K2HgO2 (I4/mmm) was studied in r2SCAN+rVV10, where its net spin moment equals 0.00 μB/atom.

AuAl (Pnma) was studied in r2SCAN meta-GGA, where its incompressibility equals 116 GPa.